| compound | space group | theory | magnetic moment [μ_B/atom] |
|---|---|---|---|
| manganese nickel zinc nitride (MnNi8Zn3N3) | No. 51 | r2SCAN meta-GGA | 0.00 |